Simulation summary

Q: What does DFT (PBEsol) give for Rb$_2$Sc$_2$F$_4$Br$_3$Cl (I4mm)?
A: The ⟨ε$_∞$⟩ is 2.986, the directionally averaged long-wavelength refractive index is 1.728 and the extraordinary minus ordinary refractive index is 0.194.